Calculated properties

compound  space group  functional  result
Ca2LaMg5  I4/mmm  r2SCAN meta-GGA  unscreened intraband plasma energy 3.17 eV; lowest plasmon excitation energy 10.24 eV; −ε′/ε″ (633 nm) 0.56; solar absorptance at zero transmittance 35 %; visible light transmittance of a 10 nm film 31 %; hyperbolic spectral bandwidth Δ(ħω) 0.00 eV
rhombohedral CaScBi₂  R3̄m  r²SCAN+rVV10  unscreened intraband plasma energy 3.39 eV; lowest principal unscreened plasma frequency 2.61 eV; lowest plasmon excitation energy 14.17 eV; solar absorptance at zero transmittance 58 %; visible light transmittance of a 10 nm film 46 %; hyperbolic spectral bandwidth Δ(ħω) 0.00 eV